First-principles data

compound	space group	case	functional	remark	result
chlorinated α-Al2O3(0001), with 5.1 terminal Cl and 5.1 bridging OH per nm²	-	surface O atom (bonded to H and 3 Al; 2.6 Å below the surface's top heavy atom; one of 7 alike)	r2SCAN on r2SCAN+rVV10 geometries	-	atoms-in-molecules (AIM) charge on O in the ground state -1.53 e; atoms-in-molecules (AIM) charge on O with the core vacancy present and its charge counted -0.95 e
β-Ga$_2$O$_3$	-	complex formed by the gallium self-interstitial and sulfur substituting for oxygen ($\mathrm{Ga_{i}}$–$\mathrm{S_{O}}$), defect charge +1, 6-fold Ga site (Ga–O 1.94–2.08 Å) and 3-fold O site (O–Ga 1.84–1.94 Å)	r2SCAN	-	net atomic charge from Bader analysis for one Ga atom 0.3 Å from the center of the defect 1.29 e; net atomic charge from Bader analysis for one Ga atom 2.0 Å from the center of the defect 1.36 e; average net Bader charge of 3 oxygen atoms at a distance of 2.0 Å from the defect centre -1.30 e; average net Bader charge of 2 oxygen atoms at a distance of 2.8 Å from the defect centre -1.31 e; net atomic charge from Bader analysis for one O atom 2.9 Å from the center of the defect -1.31 e; net atomic charge from Bader analysis for one Ga atom 3.0 Å from the center of the defect 1.79 e
initially clean Si(100)-p(2×2) with buckled dimers after adsorption of 3.4 HF molecules per nm²	-	reaction HF(g) → HF(surface, split or whole), surface area of 1.18 nm² per cell	HSE06//r2SCAN+rVV10	r2SCAN+rVV10 missed its lab check on metals	avg. reaction energy, zero to current coverage -3.00 eV; ΔE$_r$ averaged over the coverage interval starting at 1.7 nm⁻² and ending at this coverage -3.03 eV
the reaction (CH3)2NNH2* → CH3N(CH2)NH2* + H* on Ir(111) precovered with 11.6 F per nm²	-	1.03 nm² cell	harmonic transition-state theory on optB88-vdW//rev-vdW-DF2	the same calculation in rev-vdW-DF2 missed its lab check on clean surfaces' barriers; may be too fast, as any rise to the separated fragments isn't counted	log10(k$_1$/s⁻¹), forward step, T = 200 °C 8.7; log10(k$_1$/s⁻¹), forward step, T = 300 °C 9.5; log10(k$_1$/s⁻¹), forward step, T = 400 °C 10.0
the aqueous cleavage of the Hf-O bond of Hf(OH)3-OTi(OH)3 (a cluster model of doped or mixed HfO2) by HF	-	3 further explicit waters, etchant at 1 mol/L, a path on which the metal first binds the new group	B3LYP-D4/C-PCM	this method missed its lab check; the metal has fewer neighbors than in many solids, so may react far more easily than its film; the metal may hold too few waters; ωB97M-V's barriers on metals are below measured ones; forms with a further bridge, which can be much lower, were left out	Gibbs free energy increase at 25 °C between the two points that define the ωB97M-V barrier 63.7 kJ/mol
CH$_2$C* + O* → CHC* + OH* on Ru(10$\bar{1}$1)	-	-	rev-vdW-DF2	-	C-H separation at the saddle point for the dissociating bond 1.33 angstrom; length of the forming H-O bond in the transition state 1.38 angstrom; modulus of the imaginary harmonic frequency of the transition structure on a rigid slab 1353 1/cm; net QTAIM charge on the adsorbate in the transition state -1.36 e; ZPE(TS) − ZPE(reactant state) -0.17 eV
CCCC on the Si-terminated (111) surface of CoSi$_2$	-	-	rev-vdW-DF2	the surface itself rearranges	shortest C–Si bond length between adsorbate and surface 1.84 angstrom; shortest C–Co bond length between adsorbate and surface 1.98 angstrom; max. C-C bond length (adsorbate) 1.48 angstrom
the gas-phase dissociative ionization e⁻ + GeOF → GeO⁺ + F + 2 e⁻	-	-	ωB97M-V//ωB97X-D3(BJ)	not checked against measurements	minimum energy thermochemically required for the reaction at 0 K 13.29 eV
zinc-blende SiC	-	tungsten substituting for silicon ($\mathrm{W_{Si}}$), charge-state-specific ground-state geometry	HSE06	not checked against measurements	relaxation volume in charge state +1 with the Fermi level at the valence band maximum 6.5 Å³; relaxation volume (charge state +1, electron reservoir at the CBM) 6.1 Å³; (dE_f/dε_∥)_min over orientations, (001) biaxial strain, tension positive, q = +1, E$_F$ = E$_{VBM}$ -145 meV/%; (dE_f/dε_∥)_max over orientations, (001) biaxial strain, tension positive, q = +1, E$_F$ = E$_{VBM}$ -85 meV/%; strain derivative of the defect formation energy for uniaxial stress along [110] (tensile strain positive), charge state +1, E$_F$ at the VBM, minimum over defect orientations -77 meV/%; upper limit over orientations of the formation energy vs. tensile strain slope, uniaxial stress along [110], charge +1, Fermi energy at the valence band edge -45 meV/%
wz-GaN with a cation-site Sc concentration of 41.7%	-	(0001) film, -2% biaxial strain, one Ga$_{28}$Sc$_{20}$N$_{48}$ SQS, lowest-barrier unconstrained switching path found, 48 f.u.	r2SCAN	not checked against measurements	transition-state energy for polarization switching, relative to the initial polar state 71.7 meV per formula unit
rutile-type TiO$_2$–SiO$_2$ superlattice with (100) interfaces	-	2 and 1 cation planes in turn, stress-free, space group Pnnm, the ideal rutile cell's axes	PBEsol	not checked against measurements	length of lattice vector a 4.491 angstrom; lattice constant b 4.474 angstrom; c-axis lattice constant 2.849 angstrom; V$_{cell}$/Z 28.62 Å³
HfO$_2$ in the polar orthorhombic Pca2_1 structure with Ta replacing 12.5% of the cations and 3.12% of the cation sites left empty for charge compensation	-	0 GPa, Hf$_{27}$Ta$_4$O$_{64}$ quasirandom supercell, single configuration, single domain, 1-axis on the long axis, 3-axis on the polarization vector as defined from cubic fluorite	LDA	not checked against measurements	d33 piezoelectric coefficient -3.1 pm/V; d31 piezoelectric coefficient -1.7 pm/V; d32 piezoelectric coefficient -2.7 pm/V; d15 piezoelectric coefficient -1.2 pm/V; d24 piezoelectric coefficient 6.4 pm/V; clamped-film piezoelectric coefficient d33,f along c -4.62 pm/V
gas-phase dissociative electron attachment e⁻ + SnMe3(OiPr) → SnMe2(OiPr)⁻ + CH3	-	-	B2GP-PLYP-D3(BJ)//ωB97X-D3(BJ)	not checked against measurements	minimum energy thermochemically required for the reaction at 0 K 0.89 eV
CoCp adsorbed on Co/Si-terminated CoSi(100) precovered with 13.7 Si per nm²	-	in-plane cell area 1.17 nm²	rev-vdW-DF2	this method missed its lab check on clean surfaces	formation energy, ΔE$_{form}$, using solid Co, CH$_4$ gas and H$_2$ gas as references 4.38 eV; change in adsorption energy relative to the clean surface (positive = weaker binding) 0.11 eV
(0001)-oriented LaF$_3$ surface	-	reaction La* + NH3(g) → La(NH3)* at a top La atom (originally bonded to 9 F), surface area of 1.33 nm² per cell	HSE06-D3(BJ)//r2SCAN+rVV10	not checked against measurements	ΔE$_{rxn}$ for the ligand-uptake step -0.91 eV
CH$_3$Cl → CH$_2$Cl + H (gas phase)	-	-	CCSD(T)//ωB97X-D3(BJ)	not checked against measurements	BDE at 0 K 4.21 eV
isolated Cu_ad on W(110) (biaxial tension, ε = 1.5%)	-	-	r2SCAN+rVV10	-	nearest W neighbor distance at the minimum-energy binding site 2.49 angstrom; z$_{ad}$ − z$_{top}$(clean) at the lowest-energy site 1.84 angstrom; QTAIM (Bader) charge at the minimum-energy site -0.25 e; absolute Hirshfeld spin moment of the adatom at its most stable site 0.00 μ_B
TaC	Fm-3m	O trapped at a vacancy of C, O next to 6 Ta	r2SCAN	not checked against measurements	interstitial O–vacancy binding energy without zero-point correction (positive = attractive) 5.00 eV; interstitial O–vacancy binding energy including zero-point energy (positive = attractive) 5.06 eV
the first transition state in the aqueous oxidation of the Ga-P bond of Ga(OH)2(H2O)-PH2 (a cluster model of GaP) by H2O2 with H3O⁺	-	3 further explicit waters, etchant at 1 mol/L, its parts already together, multistep oxidation; at this point: P-O forms, O-O breaks and 2 H transfers	B3LYP-D4/C-PCM	-	distance between the central Ga and the leaving P 2.317 angstrom; unsigned wavenumber of the imaginary mode 557 1/cm
amorphous In-Ga-Zn oxide (In:Ga:Zn = 1:3:2)	-	O atom (bonded to 2 Ga and 1 Zn; 3.78 Å from the defect) at interstitial H (charge -1; as a hydroxyl; nearest metals Zn at 2.4 Å, In at 2.7 Å, In at 2.8 Å, Ga at 2.8 Å and Ga at 3.0 Å)	HSE06 on r2SCAN geometries	such values missed their lab check; a learned potential made the glass; it may ionize in a larger cell; metals trap two of the electrons, and in HSE06 such forms are almost never as stable as charge +1	¹⁷O C_Q 5.13 MHz
monoclinic ordered Hf$_{0.5}$Zr$_{0.5}$O$_2$	Pc	sodium in an interstitial position ($\mathrm{Na_{i}}$), chemically ordered alloy, most stable configuration on the diffusion path	r2SCAN	a rival form or path lies close; not checked against measurements	P$_{min}$ (q = +1, E$_F$ at VBM), lowest principal value of the elastic dipole tensor P$_{ij}$ (P > 0 for expansion) 13.3 eV; intermediate principal value of the elastic dipole tensor (positive = expansive) for charge state +1, Fermi level at the VBM 13.5 eV; largest principal value of the elastic dipole tensor in charge state +1 with the Fermi level at the VBM (positive for lattice expansion) 19.9 eV
wz-GaN with a cation-site B concentration of 4.17%	-	(0001) film, equibiaxial strain +2%, one SQS realization, cell contents Ga$_{46}$B$_2$N$_{48}$	PBEsol	not checked against measurements	unit-cell dimension a 3.219 angstrom; c-axis lattice parameter 5.095 angstrom
gaseous GaCl2(OSiMe3)⁻	-	doublet, anion of: dichloro(trimethylsiloxo)gallium	ωB97X-D3(BJ)	-	ZPE 3.203 eV
CH$_3$CCHCCH$_2$* → CH$_2$CCHCCH$_2$* + H* on Al/Ni-terminated NiAl(110)	-	-	rev-vdW-DF2	not checked against measurements	reaction energy E$_{rxn}$, non-interacting separate adsorbates 0.15 eV